Simulation summary

Calculations on the reaction Sc(OCH3)* + CH3OH(g) → Sc(OCH3)2* + H* (on O) at a top Sc atom (originally bonded to 5 O) on clean bixbyite Sc$_{2}$O$_{3}$(111) (surface area of 1.67 nm² per cell) with r2SCAN+rVV10 (remark: not checked against measurements; a state may be metastable) yield a ligand uptake energy (negative = exothermic) of -1.42 eV.